{"compound": "Sr₃GeO₅", "space_group": "I4/mcm, no. 140", "system": "B_Ge, site fraction 1/4", "method": "PBEsol", "net spin moment of the cell [μB]": 1, "largest spin moment on one atom [μB]": 0.154}